Calculated properties

an unsupported (101) nanosheet comprising 8 cationic layers of m-Hf0.5Zr0.5O2 (P21/c) (Hf and Zr in alternate planes, with 3 H2O taken up on each face per 41 Å² cell) was studied in one-shot HSE06 on r2SCAN+rVV10 orbitals and geometries (remark: not checked against measurements), where its energy with respect to the bulk monoclinic (P21/c) phase and isolated H2O at 0 K equals 16.0 meV per cation.